DFT results

With HSE06 on r2SCAN geometries, we obtain for an In atom (bonded to 5 O; 3.04 Å from the defect) at interstitial H (charge +1; as a hydroxyl; nearest metals In at 2.6 Å, In at 2.6 Å, Zn at 2.7 Å, Zn at 2.8 Å and Zn at 3.0 Å) in amorphous In-Zn-O with In:Zn = 2:1 (remark: such values missed their lab check, which had only other elements; a learned potential made the glass; includes a lasting rearrangement of the glass) a nuclear quadrupole interaction constant C_Q(¹¹⁵In) of -420 MHz.
With one-shot HSE06 on r2SCAN+rVV10 orbitals and geometries, we obtain for an unsupported (-111) nanosheet comprising 5 cationic layers of m-Hf0.5Zr0.5O2 (P21/c) (clean slab, Hf planes alternating with Zr planes, in-plane lattice optimized, areas referred to the as-cut slab) (remark: not checked against measurements; the k-mesh can miss a band edge) an ionisation potential averaged over the two faces of 7.64 eV, a mean of the top- and bottom-surface EAs of 2.48 eV and a calculated band gap E_g (counting any surface states) of 5.2 eV.
Calculations on dissociative electron ionization of gaseous Sb(CF3)3 to CF3, rearranged Sb(CF3)2⁺ and 2e⁻ with ωB97M-V//ωB97X-D3(BJ) (remark: not checked against measurements) yield a thermodynamic threshold (T = 0 K) of 10.96 eV.
Calculations on oxygen interstitial near the heterointerface of an amorphous HfO2 film on amorphous In3GaZn2O8 (a-HfO2 side, 2.8 Å from interface 1, nearest neighbors 3 Hf and 1 O (q = +2), 3 Hf (q = -2)) with HSE (remark: one site in one model; the defect moves or rebonds away from this site; a charge may be bound only by the small cell; this method missed its lab check) yield a defect effective U parameter centered on charge state +1 of -0.17 eV and a defect effective U parameter centered on charge state 0 of 1.73 eV.
Calculations on HF adsorbed on AlN(10-10), with one OH on each top Al and one H on each top N (coverage 1.08 per nm², intact) with ωB97M-V//r2SCAN+rVV10 (remark: not checked against measurements; the surface is metastable, as it has a lower form) yield an adsorbate binding energy E_b (more negative = stronger binding) of -0.67 eV.
With rev-vdW-DF2, we obtain for gaseous Ru(C12H13)(C5H5) (C12H13 has SMILES C1=CC(CCc2ccc[cH-]2)=CC1) (from the crystal with space group P21/c, 4 formula units per primitive cell, hypothetical packing copied from the Fe analogue, an ordered model of a disordered crystal) a total dipole moment of 0.35 D and a mean Ru–C bond distance of 2.185 Å.
With transition-state theory on r2SCAN+rVV10, we obtain for the reaction [C6H7N]* + MoO2Cl2 → [C6H7N]·MoO2Cl2 at a full inhibitor layer of aniline (bound by aniline → aniline*; 0.9 per nm²) on amorphous Al2O3 with 7.2 F per nm² (1.11 nm² cell, gas at 10 Pa) (remark: not checked against measurements; one patch of a glass that a learned potential made; the slab has a lower form; with estimated vibrations) a log10 of net reaction events per site per second at 250 °C, disregarding competing reactions of -8.3, a log10 of net reaction events per site per second at 400 °C, disregarding competing reactions of -5.4 and a log10 of net reaction events per site per second at 550 °C, disregarding competing reactions of -3.7.
Calculations on gaseous TaO(OH)2 (name: dihydroxooxotantalum) with binary-encounter-Bethe (BEB) theory on Hartree-Fock orbitals with an ωB97M-V threshold (remark: not checked against measurements; Hartree-Fock's electronic state may differ from DFT's) yield a total cross section for ionization by electron impact at 70 eV of 8.73 Å², a total cross section for ionization by electron impact at 100 eV of 8.88 Å², a total cross section for ionization by electron impact at 200 eV of 7.57 Å², a total cross section for ionization by electron impact at 500 eV of 4.72 Å² and a total cross section for ionization by electron impact at 1000 eV of 2.93 Å².
With HSE, we obtain for a magnesium–oxygen defect pair (MgSi–ON) in beta-Si3N4 (most favourable atomic arrangement for each defect charge) (remark: the supercell may bias an open shell's anisotropy; not checked against measurements) a formation energy shift per percent of tensile biaxial (001) strain, q = +1, at E_F = E_V of -240 meV/%, a minimum ∂E_form/∂ε over orientations, uniaxial tension along [100] with lateral relaxation, charge state +1, Fermi level at E_v of -124 meV/% and a max. dE_f/dε over orientations (uniaxial stress ∥ [100], tensile ε > 0, q = +1, E_F = E_VBM) of -41 meV/%.
With r2SCAN+rVV10, we obtain for the etch step *WO2F + *F → WO2F2(g) (the W is an adatom, and takes F from the terrace) on W(110) with 8.0 F per nm² on its terrace (1.13 nm² cell) a ZPE correction to the reaction energy toward the non-interacting products of -0.01 eV.
Calculations on intact adsorbed TiBr4 on α-cristobalite SiO2(101) with 4.9 single silanols per nm² (coverage 0.61 per nm²) with r2SCAN on r2SCAN+rVV10 geometries yield an adsorption-induced vacuum level shift ΔE_vac (relative to the surface without adsorbate) of 0.29 eV.
Calculations on the Σ29 (423)[11-2] symmetric tilt grain boundary in bcc Mo with RPBE (remark: not checked against measurements) yield a W_sep of 3.88 J/m².